Computed values

r²SCAN run on W incorporated on the Si sublattice where Si-terminated CoSi2(111) meets Ta-terminated WC-type TaN(0001) in a coincidence lattice, 1 solute per 0.86 nm², 7:12 surface unit cell match, twist angle 10.9°, TaN strain -2.2% and -2.2% (remark: this method missed its lab check; an idealized interface, with no sites tried inside the TaN; may depend strongly on the coverage; the conductor would break within itself first) finished: Rice-Wang change in the work of separation per solute atom (negative if embrittling) (solute on the CoSi2 fracture surface) = -0.18 eV, change in the work of separation per area (solute on the CoSi2 fracture surface) = -0.03 J/m²
HSE06 on r2SCAN geometries run on a-InZnO (In:Zn = 1:1), In atom (bonded to 6 O; 3.24 Å from the defect) at interstitial H (charge -1; as H on metal; nearest metals Zn at 1.6 Å, In at 1.9 Å, Zn at 2.2 Å, In at 3.2 Å and In at 3.2 Å) (remark: such values missed their lab check, which had only other elements; a learned potential made the glass; usually not the lowest form at this charge) finished: quadrupole coupling C_Q of ¹¹⁵In = 180 MHz
GGA-PBEsol run on Ti solute at the Σ19(331)[1-10] STGB in fcc Al, areal solute density 1.15 atoms/nm² (remark: the same calculation in r2SCAN missed its lab check) finished: segregation energy from its most stable site in bulk Al (negative if bound) (most stable site) = -0.05 eV
RPBE ΔSCF on r2SCAN+rVV10 geometries run on bare C54-phase TiSi2(001), surface Ti atom (bonded to 7 Si, and to N of the adsorbate; 0.1 Å below the adsorbate-free surface's top heavy atom) beside intact adsorbed NH, 0.64 nm⁻² coverage (remark: its lab check passed, but had no case like this; the thin slab distorts; the surface is metastable, as it has a lower form; its calibration, in a metal, may not carry over) finished: core-level Ti 2p3/2 binding energy (from the Fermi level, calibrated to one measured line) = 453.76 eV
r²SCAN run on In2O3 (Ia-3) with H on 1.04% of the O sites (4.8×10²⁰ cm⁻³), periodic array of neutral dopants, at the undoped r2SCAN lattice, no spin-orbit coupling (remark: not checked against measurements) finished: calculated band gap of the undoped host = 1.647 eV
r2SCAN+rVV10 run on low-cristobalite SiO2(101) (single-silanol coverage: 4.9 nm⁻²), loss peak (mostly the O-H stretch of OH bonded to Ta; the higher in wavenumber of 2 such) in the infrared difference spectrum (after less before, reacting groups only, field normal to the surface, 20 cm-1 line width) of the step Ta-O-H* + HfCl4 → Ta-O-HfCl3* + HCl (earlier: TaCl5 binds at O-H and loses Cl as HCl, then H2O replaces the grafted group's Cl with OH, releasing HCl (four times)), lateral cell size 1.6 nm² (remark: not checked against measurements; the product may have lower forms) finished: infrared intensity lost (per cell, as that of one line of the same height) = 29 km/mol
r2SCAN ΔSCF on r2SCAN+rVV10 geometries run on AlN(0001), with three F for every four top Al atoms, surface F atom (bonded to Al; level with the adsorbate-free surface's top heavy atom; one of 5 alike) beside intact adsorbed SiCl4, coverage 1.00 per nm² (remark: its lab check passed, but had no case like this; the slab has an unscreened polarization field; the slab's own field lowers the top's lines by roughly 0.55 eV against the substrate's; at best metastable, as a reacted form is lower; a bond of the surface opens) finished: core-level F 1s binding energy (from the vacuum level of the adsorbate-free surface, calibrated to one measured line) = 690.00 eV
rev-vdW-DF2//r2SCAN+rVV10 run on Ge(001)-2x1:H, reaction AsH3(g) + H* → AsH2* + H2(g) (exchange with a surface group; the two bonds swap partners) at a surface Ge atom, 2.56 nm² slab cell (remark: not checked against measurements) finished: adsorption energy before reaction (negative if bound) = -0.19 eV, reaction energy (from the separated reactants to the separated products) = -0.56 eV, reaction energy (from the separated reactants to the adsorbed products, before desorption) = -0.59 eV, desorption energy of the gaseous product = 0.03 eV
r²SCAN run on a-InZnO (In:Zn = 1:3), Zn atom (bonded to 4 O; 3.27 Å from the defect) at interstitial H (charge +1; as a hydroxyl; nearest metals Zn at 2.3 Å, Zn at 2.4 Å, In at 2.6 Å, In at 2.8 Å and In at 2.9 Å) (remark: not checked against measurements; a learned potential made the glass; without the cell's charged background, about 0.2 eV higher per unit of positive charge; with the core hole its sign may differ) finished: initial-state Zn 1s binding-energy shift (relative to its element's mean in the defect-free film) = 0.04 eV, initial-state Zn 1s binding-energy shift (relative to the same atom without the defect) = 0.25 eV
DD-r2SCAN run on beta-trisilicon tetranitride, titanium–carbon defect pair (Ti(Si)–C(Si)), total magnetization (μB): 1 for q = -1, 0 for q = -2, metastable minimum for q = -1 (remark: the spin is unsure) finished: mass-weighted displacement ΔQ between the charge states (-1/-2) = 1.95 amu^½ Å, largest displacement of an atom between the charge states (-1/-2) = 0.31 Å
r2SCAN+rVV10 with HSE06 band edges run on ordered Mg0.75Cd0.25Te (P-43m), cadmium-site gold, ordered alloy, chemical potentials referenced to the elemental phases (remark: not checked against measurements) finished: formation energy with Fermi level in mid gap = 1.75 eV, most stable charge with Fermi level in mid gap = -1 e
RPBE ΔSCF on r2SCAN+rVV10 geometries run on bare cubic TaN(100), distorted, C atom (bonded to 3 C) of intact adsorbed Pt(MeCp)Me3, coverage 0.65 per nm² (remark: its lab check passed, but had no case like this; the thin slab distorts; the surface is metastable, as it has a lower form; partly dissociated, with a bond stretched by over 18%; the slab is probably too thin, so it may be 0.4 eV off) finished: core-level C 1s binding energy (from the Fermi level, calibrated to one measured line) = 284.56 eV
LAK on r2SCAN geometries run on In-Ga-Zn oxide (amorphous, 5:1:3 metal atomic ratio), O atom (bonded to 1 Ga and 3 Zn at 1.82 to 2.06 Å), defect-free, melt-quenched sample 6 (remark: such values missed their lab check; a learned potential made the glass; the sign means little, as η is near 1) finished: quadrupole coupling C_Q of ¹⁷O = 1.46 MHz
r2SCAN-D4//ωB97X-D3(BJ) run on gaseous MnCp(CO)2(NCMe), name: (acetonitrile)dicarbonyl(cyclopentadienyl)manganese (remark: not checked against measurements; the double hybrid and the other functionals disagree) finished: adiabatic ionization energy = 6.43 eV
RPBE on rescaled r2SCAN geometries run on HfN (hafnium mononitride) (Fm-3m), self-supporting film (orientation (100), thickness 0.23 nm), 1-atomic-layer slab (remark: not checked against measurements) finished: excess energy over the bulk crystal (0 K) = 1.033 eV/atom, excess energy per nominal surface area (0 K) = 1.60 J/m²
optB88-vdW//rev-vdW-DF2 run on the reaction CH3OH* → CH2OH* + H* on Si-terminated HfSi(210) (axes b < c < a) (remark: not checked against measurements) finished: reaction energy (each species adsorbed separately) = 0.74 eV
LAK on r2SCAN geometries run on a-GaZnO (Ga:Zn = 2:1), O atom (bonded to 2 Ga and 2 Zn at 1.87 to 2.23 Å), defect-free, melt-quenched sample 7 (remark: such values missed their lab check; a learned potential made the glass) finished: quadrupole coupling C_Q of ¹⁷O = -3.56 MHz
r2SCAN+rVV10 on r2SCAN geometries run on interstitial Sc in organosilicate glass (SiCOH) with a CH3/Si ratio of 2/3, charge state +1, EF at midgap, averaged over the lowest-energy site of each cell (remark: not checked against measurements; the glass is a bond-switching model) finished: solution energy (against bulk Sc) = -0.54 eV, solution energy (against a free Sc atom) = -4.74 eV
PBEsol on HSE06 geometries run on monoclinic HfO2 (P21/c), C on O's site next to Ta on Hf's site, charge -2, spin 1/2, on the O site with 4 Hf at a mean 2.20 Å, about C1 symmetry, nucleus: Hf with 7 O at 2.05 to 2.26 Å, 3.43 Å from the atom with the most spin (remark: hardly checked against measurements for such a metal; the isotropic part lacks core polarization) finished: isotropic ¹⁷⁷Hf hyperfine coupling a = 17.3 MHz, axial ¹⁷⁷Hf hyperfine coupling b (A∥ = a + 2b) = 0.33 MHz
r2SCAN+rVV10//rev-vdW-DF2 run on NH2 on iridium(111) with a Me-amd precoverage of 2.5 per nm², 1.61 nm² cell, Me-amd: N,N'-dimethylacetamidinate (remark: the same calculation in rev-vdW-DF2 missed its lab check on clean surfaces) finished: formation energy (against NH3(g) and H2(g)) = -0.23 eV
PBEsol on HSE06 geometries run on GaN (gallium(III) nitride), gallium-site calcium, charge +1, spin 1, about Cs symmetry, nucleus: Ga with 4 N at 1.93 to 1.95 Å, 3.4 Å from the atom with the most spin, mean of 2 alike finished: quadrupole coupling eQVzz/h of ⁶⁹Ga = -2.69 MHz, net spin on the atom (in its Voronoi cell) = -0.001 electrons
ωB97X-D3(BJ) run on homogeneous gas reaction in which CoCl2 oxidatively adds SiH2Cl2 to afford Co(SiH2Cl)Cl3 finished: activation entropy at 298 K and 1 bar (from separated reactants, sextet path) = -136.0 J/(mol K), zero-point contribution to the activation enthalpy (from separated reactants, sextet path) = 0.6 kJ/mol
harmonic transition-state theory on r2SCAN+rVV10//rev-vdW-DF2 run on the reaction Co(acac)2* → Co(CH3C(O)CHC(CH2)O)(acac)* + H* on Si-terminated CoSi2(111) precovered with 16.1 Si per nm², 1.49 nm² cell, acac: acetylacetonate (remark: the same calculation in rev-vdW-DF2 missed its lab check on clean surfaces' barriers; may be too fast, as any rise to the separated fragments isn't counted; may be bound too weakly, as this method favours another spin) finished: log10 of the forward rate constant in s⁻¹ (200 °C) = 2.4, log10 of the forward rate constant in s⁻¹ (300 °C) = 4.0, log10 of the forward rate constant in s⁻¹ (400 °C) = 5.2, log10 of the reaction probability per collision from the gas (300 °C) = 0.0
binary-encounter-Bethe (BEB) theory on G0W0 levels//ωB97X-D3(BJ) run on gaseous ZrCl4(thf), name: tetrachloro(tetrahydrofuran)zirconium (remark: not checked against measurements) finished: total electron-impact ionization cross section at 100 eV = 29.2 Å², total electron-impact ionization cross section at 200 eV = 22.9 Å², total electron-impact ionization cross section at 500 eV = 13.3 Å², total electron-impact ionization cross section at 1000 eV = 8.04 Å²